Computed values

a-Al2O3 with OH coverage of 7.2 nm⁻², surface O atom (bonded to 3 Al, and to Zr of the adsorbate; 1.8 Å below the adsorbate-free surface's top heavy atom) beside intact adsorbed ZrCl4, coverage 0.90 per nm²
functional: r²SCAN+rVV10
remark: one small patch, and a learned potential made the glass; the surface is metastable, as it has a lower form; a bond of the surface opens
shortest bond length O-Al: 1.85 Å
longest bond length O-Al: 1.96 Å
bond length O-Zr (to the adsorbate): 2.38 Å